Formula; Symmetry; Functional; ΔE_f [eV atom⁻¹]; observed
K2Ag2SnTe4; Fmm2; r2SCAN+rVV10; -0.59; -
SrCaN; R3m; rev-vdW-DF2; -0.77; -
CaBiH; P4/nmm; r²SCAN; -0.53; -
RaNiO3; P63/mmc; r2SCAN+U; -1.82; -
MgIn2Se4; P21/m; r2SCAN+rVV10; -0.89; -
Li2Tl2SiO4; P21; r²SCAN; -2.01; -
CsLaZr2O6; Pmc21; GGA-PBEsol; -3.22; -
SrS2; I4/mcm; r²SCAN; -1.63; -
SrMgSi3; I4mm; GGA-PBEsol; -0.15; -
WCrP2; P63/mmc; GGA-PBEsol; -0.56; -
CaO2; Pa-3; r²SCAN; -2.09; CaO2 (I4/mmm): formation enthalpy -652.7 kJ/mol, or -2.255 eV/atom (298 K)
MgS; R3m; r²SCAN; -1.65; MgS (Fm-3m): formation enthalpy -346 kJ/mol (298.15 K)
InTiTaN4; Ima2; r²SCAN; -1.05; -
Li5ReO6; P3112; r²SCAN; -2.15; -
MoAl3B8; Cmmm; r²SCAN; -0.12; -
NiP8; C2/m; r2SCAN+rVV10; -0.12; -
HfFeSi; Pnma; r2SCAN+rVV10; -0.70; -
Ca3Co(CN)3; P63/m; r²SCAN; -0.73; -
Sr3CaH4Br4; P4mm; HSE06+D3; -1.60; -
GaSiS; R-3m; r2SCAN+rVV10; -0.49; -
MgRhSi; Pnma; GGA-PBEsol; -0.74; -
CsIClF; R3m; r²SCAN; -1.63; -
Li11Ge2Si2; C2/m; r2SCAN+rVV10; -0.25; -
Ta2Si2C3P2; P-3m1; r2SCAN+rVV10; -0.31; -